Calculated properties

Al4As3Sb [Pmm2], Te substituting for Sb, 1 in 4 by SevenNet-0 (machine-learned potential) => substitution energy E_sub -0.3 eV
SnSi3C4 [P3m1], Ga substituting for Sn, under +1.5% of biaxial strain in the (0001) plane (on the ordered crystal's own axes), 1 in 4 by rSCAN (remark: doubtful: it includes the strain energy of another functional's geometry) => substitution energy E_sub -0.6 eV
magnesium mercury sulfide (MgHgS2) [R3m], As dopant on a S site (next to 1 Hg and 3 Mg), site fraction 1/14 by r²SCAN (remark: doubtful: it includes the strain energy of another functional's geometry) => substitution energy E_sub 3.0 eV
CaCuO2 [P4/mmm], In substituting for Cu, 1 in 8 by PBE+D3(BJ) (remark: doubtful: it includes the strain energy of another functional's geometry) => substitution energy E_sub -0.5 eV